DFT results

## low-cristobalite SiO2 (101) facet terminated by single silanols at 4.9/nm², C atom (in C13H17Hf; bonded to H, 2 C and Hf; one of 8 alike) of the adsorbed product of the step O-H* + Hf(MeCp)2Me(OMe) → O-Hf(MeCp)2Me* + MeOH, adsorption density 0.61 nm⁻²
PBEsol ΔSCF on r2SCAN+rVV10 geometries results
remark: not checked against measurements; the product may have lower forms
core-level C 1s binding-energy shift (relative to C bonded to H, 2 C and Hf in gaseous Hf(MeCp)2Me(OMe), 1.42, 1.42 and 2.50 Å from its heavy neighbours): 0.22 eV